DFT results

With PBEsol, we obtain for CrPAs [C2/m] a shortest distance from As to its first shell of neighbours of 2.448 Å and a longest distance from As to its first shell of neighbours of 2.794 Å.
With MACE-MPA-0 (machine-learned potential), we obtain for MnFeSi [P63/mmc] an elastic constant C44 of 37.36 GPa.